Zr3AlC2 MAX phase [P63/mmc], Ta substituting for Zr (3-fold site), 1 in 24; r²SCAN+SOC; density of states within about 0.4 eV of the Fermi level: 0.262 states/eV per atom
La4GaSn3 [Pmm2, #25], Si at the Ga position, 1 of 4 replaced; LDA; density of states within about 0.4 eV of the Fermi level: 0.800 states/eV per atom